Formula	System	Functional	Remark	Free energy rise between the two structures that determine the ωB97M-V barrier (25 °C) [kJ mol⁻¹]
aqueous Ge–H oxidation of Ge, modeled by the cluster Ge(GeH3)3-H, with HO2⁻ as the oxidizing agent	3 further explicit waters, etchant at 1 mol/L, one-step oxidation	B3LYP-D4/C-PCM	this method missed its lab check; ωB97M-V's barriers for Ge and SiGe are far above those from measured etch rates	97.7
aqueous cleavage of the In-O bond of In(OH)2(H2O)-OZn(OH)(H2O)2 (a cluster model of an oxide of In, Ga, Zn or Sn, such as IGZO or ITO) by OH⁻	3 further explicit waters, etchant at 1 mol/L, hydrolysis	B3LYP-D4/C-PCM	this method missed its lab check; the metal has fewer neighbors than in many solids, so may react far more easily than its film; the metal may hold too few waters; ωB97M-V's barriers on metals are below measured ones; forms with a further bridge, which can be much lower, were left out	34.7
aqueous oxidation of the Si-Si bond of Si(GeH3)2(OH)-SiH3 (a cluster model of SiGe) by peracetic acid	3 further explicit waters, etchant at 1 mol/L, multistep oxidation	B3LYP-D4/C-PCM	this method missed its lab check	84.3
aqueous cleavage of the Si-Si bond of SiH2(OH)-SiH2CH3 (a cluster model of carbon-doped silicon) by HF2⁻	3 further explicit waters, etchant at 1 mol/L, associative path	B3LYP-D4/C-PCM	this method missed its lab check	112.1
aqueous cleavage of the Si-H bond of Si(SiH3)(CH3)(OH)-H (a cluster model of silicon with carbon) by water	3 further explicit waters, in pure water, associative path	B3LYP-D4/C-PCM	this method missed its lab check	130.9
Si–N scission by OH⁻(aq) at SiF2-NH in cyclo-SiF2NH(SiH2NH)2 (Si3N4 cluster model)	3 further explicit waters, etchant at 1 mol/L, associative path	B3LYP-D4/C-PCM	this method missed its lab check; ωB97M-V's Si-N barriers are far below those from measured etch rates	58.2
the aqueous oxidation of the Si-Ge bond of SiH2(OH)-GeH3 (a cluster model of SiGe) by peracetic acid	3 further explicit waters, etchant at 1 mol/L, multistep oxidation	B3LYP-D4/C-PCM	this method missed its lab check; ωB97M-V's barriers for Ge and SiGe are far above those from measured etch rates	63.6
the aqueous oxidation of the Si-Si bond of Si(SiH3)3-SiH3 (a cluster model of silicon) by peracetic acid	3 further explicit waters, etchant at 1 mol/L, one-step oxidation	B3LYP-D4/C-PCM	this method missed its lab check	104.6